Calculated properties

Task: estimate the AM05 result for In2HgTe2 (space group P21/m).
Answer: density of states within about 0.2 eV of the Fermi energy 0.374 states/eV per atom